| Formula | System | Theory | Remark | ¹¹⁵In quadrupolar coupling constant C_Q [MHz] | Quadrupolar asymmetry parameter η<sub>Q</sub> |
|---|---|---|---|---|---|
| InGaZnO<sub>4</sub> quenched into the amorphous state at 3 K ps⁻¹ | In atom (bonded to 6 O; 3.23 Å from the defect) at an O vacancy holding one H (charge -1; as H on metal; the missing O was bonded to 1 In and 2 Ga; nearest metals Ga at 1.6 Å, In at 1.6 Å, Ga at 2.2 Å, In at 3.1 Å and Ga at 3.6 Å) | r2SCAN | such values missed their lab check, which had only other elements; a learned potential made the glass; metals trap two of the electrons, and in HSE06 such forms are almost never as stable as charge +1 | -259 | 0.86 |